First-principles data

With ωB97X-D3(BJ), we obtain for the post-reactive complex for HfH₃Cl + SiH₄ → HfH₄ + SiH₃Cl (ligand exchange, gas phase) (multiplicity = 1) an entropy relative to the separated reactants at 298 K and 1 bar of -138.9 J/(mol K), a bond length d_Hf–Si of the additional bond between the two reacting species of 2.65 Å, a Mayer bond order of the extra hafnium–silicon bond connecting the two reactant fragments of 0.56, a bond length d_Hf–H of the additional bond between the two reacting species of 2.14 Å, a Mayer bond order of the extra hafnium–hydrogen bond connecting the two reactant fragments of 0.24 and a bond length d_H–Si of the additional bond between the two reacting species of 1.75 Å.

Calculations on the reaction IrCl(CO)₃* → Ir(CO)₃* + Cl* on Al/Ir-terminated IrAl(110) precovered with 5.9 Cl per nm² (1.02 nm² surface supercell) with harmonic transition-state theory on RPBE//rev-vdW-DF2 (remark: the layer rearranges into a higher form than its reference, and a lower one may exist; the barrier may be far too high, as the top wasn't joined to the reactant; no saddle, as the path falls straight to the products; may be too fast, as any rise to the separated fragments isn't counted) yield a log10 of the reactive uptake coefficient at 300 °C, excluding site blocking by the layer of -11.8.

With LAK on r2SCAN geometries, we obtain for an O atom (bonded to 3 In and 2 Zn; to 3 In and 1 Zn without the defect; 3.99 Å from the defect) at an O vacancy holding one H (charge +1; as H on metal; the missing O was bonded to 2 In and 1 Zn; nearest metals Zn at 1.9 Å, In at 2.2 Å, In at 2.6 Å, Zn at 2.7 Å and In at 3.3 Å) in In-Zn-O in the amorphous phase (In:Zn at. ratio 5:1) (remark: such values missed their lab check; a learned potential made the glass; includes a lasting rearrangement of the glass) a ¹⁷O quadrupolar coupling constant C_Q of -0.74 MHz.

With r2SCAN+rVV10, we obtain for an isolated Ag adatom on 2 ML of pseudomorphic Ag on Pt(111) (remark: not checked against measurements; the slab's magnetism may be an artefact; the added element's arrangement is assumed) an adatom migration barrier for hopping in the most favourable direction of 0.038 eV.

Calculations on the calcium-silicon pair (Ca_Hf–Si_Hf) in monoclinic HfO₂ (charge -1, spin 1/2, about C1 symmetry, nucleus: O with 1 O at 2.10 Å and 3 Hf at 2.10 to 2.15 Å, 2.1 Å from the atom with the most spin) with HSE06 (remark: this charge is never the stable one) yield a ¹⁷O A-tensor eigenvalue of smallest magnitude of -0.42 MHz, a principal component of A(¹⁷O) with the second-largest magnitude of -0.97 MHz, a largest-magnitude principal value of the ¹⁷O hyperfine tensor of -235 MHz and a core-polarisation term of the isotropic ¹⁷O HFCC of 66.7 MHz.

Calculations on gaseous (COF)2 (name: oxalyl fluoride) with binary-encounter-Bethe (BEB) theory on G0W0 levels//ωB97X-D3(BJ) (remark: this method missed its lab check) yield a total electron-impact ionization cross section at the peak of 7.85 Å².

Calculations on the band of the Ga-O stretch of OH bonded to Ga and Hf (mixed with the Hf-O stretch of OH bonded to Ga and Hf; one mode per cell) at the reacting site after the step O-HfCl3* + H2O → O-HfCl2(OH)* + HCl (earlier: HfCl4 binds at O-H and loses Cl as HCl) on a-InGaZnO₄ with 6.9 surface OH sites per nm² (1.2 nm² supercell) with PBEsol (remark: such values missed their lab check in r2SCAN+rVV10; one small patch, and a learned potential made the glass; other bonds also changed, which the equation doesn't show; the product may have lower forms; less sure, as it couples to atoms that were held) yield a harmonic frequency ω of 454 cm⁻¹.

With HSE06-D3(BJ)//r2SCAN+rVV10, we obtain for the ligand transfer F* + AlCl3 → Cl* + AlFCl2, which hands Cl to a top Zr atom (originally bonded to 5 F and 3 O) on fluorinated (1̄11) surface of monoclinic ZrO₂ with 18.0 F atoms per nm² (surface unit cell of 1.33 nm²) (remark: r2SCAN+rVV10 missed its lab check on barriers; a higher saddle may lie on the way; a more strongly bound state lies off this path; the starting site has a lower form; the surface is metastable, as it has a lower form) an Ea,overall (largest rise from any state to a later one, incl. desorption) of 1.68 eV.